Computed values

Zr6PtGa2 [No. 189], neutral Zr-site vacancy (V_Zr) (14-fold site), 27-atom cell by DFT-PBE → largest displacement of a host atom 0.196 Å